First-principles data

formula & symmetry & method & atomic volume [Å3/atom] \\
\hline
Ta$_2$NbSe$_6$H$_3$ & Cm & HSE06+D3 & 16.8 \\